Computed values

## HfV2CrC4 (R3m)
SevenNet-l3i5 (machine-learned potential) results
shear modulus (Hill average): 133.7 GPa
Young's modulus (Hill average): 349.5 GPa
elastic constant C11: 471.8 GPa
elastic constant C12: 208.8 GPa
elastic constant C13: 233.6 GPa
elastic constant C33: 421.1 GPa